{"formula": "TiTaW2Co12", "sg": "Amm2", "xc": "r²SCAN", "lattice constant a [Å]": 5.040, "lattice constant b [Å]": 7.127, "lattice constant c [Å]": 10.08}
{"formula": "Ti3Co2Ga3", "sg": "P-62m", "case": "(10-10) surface, 22.8 Å film", "xc": "HSE", "remark": "doubtful: it includes the strain energy of another functional's geometry", "surface energy [J/m2]": 2.54}
{"formula": "Na2AcYS4", "sg": "P2/m", "case": "neutral S vacancy (next to 1 Ac, 3 Na and 2 Y), 32-atom cell, from the pure elements", "xc": "r²SCAN", "defect formation energy [eV]": 5.18}
{"formula": "ZrTaAg (100) surface", "sg": "P4/nmm", "case": "8.5 Å thick film", "xc": "HSE", "density of states within about 0.2 eV of the Fermi level [states/eV per atom]": 0.593}
{"formula": "Ba2YTaO6", "sg": "I4/m", "case": "Hf substituting for Y, 1 in 4", "xc": "MACE-MPA-0 (machine-learned potential)", "substitution energy [eV]": -0.26}
{"formula": "YTaN2", "sg": "P63/mmc", "case": "(11-20) surface, 7.9 Å film", "xc": "GGA-PBEsol", "surface energy [J/m2]": 2.57}
{"formula": "MoPtPdNi", "sg": "P4mm", "case": "Ag on the Pt site, substitution level 1/8", "xc": "HSE", "density of states within about 0.4 eV of the Fermi level [states/eV per atom]": 0.521}
{"formula": "Os2AlInO8", "sg": "P-1", "xc": "DFT-LDA", "remark": "doubtful: it includes the strain energy of another functional's geometry", "energy of mixing from OsAlO4 and OsInO4 in the P21/c structure [meV/atom]": 20.18}
{"formula": "Np4O4I3Br", "sg": "I4mm", "xc": "rev-vdW-DF2", "volume [Å³/atom]": 23.3}
{"formula": "Hf2S (11-20) surface", "sg": "P-3m1", "case": "6.8 Å thick film", "xc": "r²SCAN", "density of states within about 0.2 eV of the Fermi level [states/eV per atom]": 0.596}
{"formula": "CoPtZn2", "sg": "Fm-3m", "case": "Cu on the Zn site, substitution level 1/16", "xc": "r²SCAN", "density of states within about 0.4 eV of the Fermi level [states/eV per atom]": 0.451}
{"formula": "chalcopyrite AgGaSe2", "sg": "I-42d", "experiment": "band gap = 1.8 eV (chalcopyrite, 298 K)", "xc": "mBEEF", "calculated widest gap near the Fermi level [eV]": 0.897, "calculated gap between filled and empty levels [eV]": 0.897}
{"formula": "HfW2C2", "sg": "R-3m", "case": "B on the C site, substitution level 1/14", "xc": "GGA-PBEsol", "density of states within about 0.4 eV of the Fermi level [states/eV per atom]": 0.417}
{"formula": "Sc2Co2Si", "sg": "P-1", "xc": "r²SCAN", "density of states within about 0.4 eV of the Fermi level [states/eV per atom]": 0.798}
{"formula": "Sr4CaO5 (110) surface", "sg": "I4/m", "case": "11.3 Å thick film", "xc": "GGA-PBEsol", "calculated band gap [eV]": 2.36}
{"formula": "PtTiNb2S8", "sg": "P3m1", "case": "neutral Nb vacancy (site 1 of 2), 36-atom cell", "xc": "HISS", "density of states within about 0.4 eV of the Fermi level [states/eV per atom]": 0.274}